First-principles data

Compound, Symmetry, Case, Functional, Result
Ti2LiO4, "R-3m, rhombohedral", element: Li, derived from the filling of voids (a learned potential's choice of filling), theoretical specific capacity for lithium insertion 154 mAh/g
MnCr2O8, P-1, element: Li, derived from the filling of voids (a learned potential's choice of filling), theoretical specific capacity for lithium insertion 91 mAh/g
FeGdF6, "R-3, rhombohedral", -, r2SCAN+U, theoretical specific capacity for lithium insertion 80 mAh/g; V_avg for Li intercalation 3.12 V
IrNiF6, "R-3, rhombohedral", -, r2SCAN+U, theoretical specific capacity for lithium insertion 72 mAh/g; V_avg for Li intercalation 3.94 V
Cu2Mn3O8, C2/m, -, r2SCAN+U, theoretical specific capacity for lithium insertion 63 mAh/g; V_avg for Li intercalation 2.94 V
VCr2O7, "P-1, triclinic", -, r2SCAN+U, theoretical specific capacity for lithium insertion 98 mAh/g; V_avg for Li intercalation 3.21 V
SrCoB2O6, "R-3, rhombohedral", element: Li, derived from the filling of voids (a learned potential's choice of filling), theoretical specific capacity for lithium insertion 99 mAh/g
manganese tetrafluoride (MnF4), "I4_1md, tetragonal", element: Li, r2SCANh, theoretical specific capacity for lithium insertion 100 mAh/g
CoNi4O8, "C2/m, monoclinic", -, r2SCAN+U, theoretical specific capacity for lithium insertion 63 mAh/g; V_avg for Li intercalation 3.95 V
Mn3Ca2O8, "C2/m, monoclinic", -, derived from the filling of voids (a learned potential's choice of filling), theoretical specific capacity for lithium insertion 71 mAh/g
ReO3-type iron(III) fluoride, "Pm-3m, cubic", -, derived from the filling of voids (a learned potential's choice of filling), theoretical specific capacity for lithium insertion 224 mAh/g
V2CrO7, "P-1, triclinic", element: Li, derived from the filling of voids (a learned potential's choice of filling), theoretical specific capacity for lithium insertion 98 mAh/g